Computed values

| Crystal | Symmetry | System | Functional | Mean distance to the nearest neighbour [Å] | Distance between the film's outermost nuclei [Å] | Shortest distance between two atoms [Å] |
|---|---|---|---|---|---|---|
| Ti3Nb | Amm2 | (010) surface, 4.7 Å film | r2SCAN | 2.707 | 2.952 | 2.681 |